DFT results

At the optB88-vdW level, Cl substituting for Se (site 7 of 7) in monoclinic Pt5SSe7Te2 (No. 8) (14.3% Cl doping) shows an average DOS within approximately ±0.4 eV of the Fermi level of 0.345 states/eV per atom.

At the LAK level, Cl substituting for Se (next to 3 Hf) in HfTiSe4 (P-3m1) (6.25% Cl) shows an average DOS within approximately ±0.4 eV of the Fermi level of 0.341 states/eV per atom.

According to PBEsol, Al substituting for Li in layered LiTiO2 (No. 166) (1 out of 7) has an average DOS within approximately ±0.4 eV of the Fermi level of 0.343 states/eV per atom.

At the PBE level, Al substituting for Si (site 3 of 3) in Sn2Ge3Si3 (P3m1) (16.7% Al) shows an average DOS within approximately ±0.4 eV of the Fermi level of 0.126 states/eV per atom.

At the LDA level, As substituting for N (site 3 of 3) in triclinic Ti3CN2 (No. 2) (1 out of 12) shows an average DOS within approximately ±0.4 eV of the Fermi level of 0.359 states/eV per atom.

According to rev-vdW-DF2, Br substituting for S in 2H-tantalum(IV) sulfide (1 out of 16) has an average DOS within approximately ±0.4 eV of the Fermi level of 0.523 states/eV per atom.

According to LDA, monoclinic W3Mo2N5 (No. 8) has an average DOS within approximately ±0.4 eV of the Fermi level of 0.526 states/eV per atom.

According to PBE, a neutral vacant Nb site in tetragonal Ta2Nb2CuAgAl10 (No. 139) (supercell of 32 atoms) has an average DOS within approximately ±0.4 eV of the Fermi level of 0.417 states/eV per atom.